{"formula": "Cd6S3TeSe2", "sg": "P31m", "xc": "HSE03", "remark": "doubtful: it includes the strain energy of another functional's geometry", "energy of mixing from Cd2SSe and Cd2STe in the P3m1 structure [meV/atom]": -0.436}
{"formula": "Cd6S3Te2Se", "sg": "P31m", "xc": "revPBE", "remark": "doubtful: it includes the strain energy of another functional's geometry", "energy of mixing from Cd2SSe and Cd2STe in the P3m1 structure [meV/atom]": -0.459}